V2Sb (space group I4/mmm) | r2SCAN | volume 18.2 Å³/atom